We ran hybrid DFT (HSE06) on orthorhombic HfSiC2 (Pmn21) and found that its electronic DOS in a window of about ±0.2 eV centered on the Fermi energy is 0.103 states/eV per atom. When hexagonal Ni3In2Bi (P-6m2) is calculated with hybrid DFT (HSE06) (remark: doubtful), the electronic DOS in a window of about ±0.2 eV centered on the Fermi energy is 0.245 states/eV per atom. When rhombohedral NaSnS2 (R-3m) is calculated with r2SCAN+SOC, the electronic DOS in a window of about ±0.2 eV centered on the Fermi energy is 0.535 states/eV per atom and the Fermi velocity averaged over the Fermi surface is 3.424 10⁵ m/s. We ran r2SCAN+SOC on MgTi2B6 (P6/mmm) and found that its electronic DOS in a window of about ±0.2 eV centered on the Fermi energy is 0.195 states/eV per atom.